The band of the Si-O stretch of O bonded to Ru and Si (mixed with the motion of the slab's own bonds; one mode per cell) at the reacting site after the step O-H* + Ru(EtCp)(dmpd) → O-Ru(dmpd)* + EtCpH (dmpd = 2,4-dimethylpentadienyl) on OH-terminated α-cristobalite SiO2(101) with 4.9 single Si-OH groups per nm² (1.6 nm² cell) was studied in r2SCAN+rVV10 (remark: such values missed their lab check in r2SCAN+rVV10; the product may have lower forms), where its band position (harmonic approximation) equals 1075 cm^-1 and its harmonic wavenumber after deuteration (H → D) equals 1071 cm^-1.